{"compound": "ordered Mg0.75Zn0.25Te", "space_group": "Pmm2, No. 25", "method": "WC", "calculated band gap [eV]": 2.11}
{"compound": "Hf2N2Se", "space_group": "Immm, No. 71", "method": "TASK", "calculated smallest direct gap [eV]": 2.897}